Simulation summary

Q: What does B3LYP-D4/C-PCM with no outer waters give for aqueous [Ni(HO2)(H2O)5]⁺ (octahedral, triplet, ligand bound by 1 O, protonated at O; ligand, in any protonation state: peroxide)?
A: The bond length from Ni to the ligand's O is 1.998 Å, the shortest bond length from Ni to water is 2.103 Å and the longest bond length from Ni to water is 2.119 Å.

Task: estimate the HSE06 on r2SCAN geometries result for a Zn atom (bonded to 4 O; 1.81 Å from the defect) at an O vacancy (charge +2; the missing O was bonded to 2 Ga and 2 Zn; nearest metals Zn at 1.8 Å, Zn at 2.5 Å, Ga at 2.5 Å, Ga at 2.6 Å and Zn at 3.5 Å) in underdense amorphous InGaZnO4 of density 5.24 g/cm³ (remark: such values missed their lab check; a learned potential made the glass; includes a lasting rearrangement of the glass).
Answer: quadrupole coupling C_Q of ⁶⁷Zn 23.3 MHz